Compound & Space group & System & Functional & Remark & Result \\
\hline
Zn₃SeTe₂ & P3m1 & - & HSE06@PBE & - & calculated maximum gap around the Fermi energy 1.427 eV; calculated HOMO-LUMO gap 1.427 eV \\
AlCl₃ & Pm-3m & - & HSE06@PBE & - & calculated VBM–CBM gap 2.0 eV \\
Al₂PAs & R3m & - & DFT-PBEsol & - & unit-cell parameter a 3.941 Å; c-axis length 19.32 Å \\
(100)-oriented TiSiO₄ surface & Cmmm & 6.3-Å-thick slab & WC & - & ionisation energy 7.8 eV \\
BiSb₃Se₂Te₄ & Pm & - & PBEsol+D3 & doubtful: it includes the strain energy of another functional's geometry & ΔE_f -0.2 eV/atom \\
Sc₂GaSbSeTe₅ & Pm & - & SevenNet-0 (machine-learned potential) & - & B_0 9 GPa \\
(10-10)-oriented Co₂Pd surface & P-3m1 & 4.6-Å-thick slab & DFT-PBE & - & near-Fermi-level density of states (DOS, window half-width ≈ 0.2 eV) 1.036 states/eV per atom; spin polarization near the Fermi level -72.35 %; maximum local spin moment 1.936 μB \\
Zn₅Ni₅CdCa & P3m1 & - & RPBE & doubtful: the cell and its end members may not have kept one structure & enthalpy of mixing ΔH_mix from the P-3m1 end members Ca₂Ni₅Zn₅ and Cd₂Ni₅Zn₅ 4.865 meV/atom \\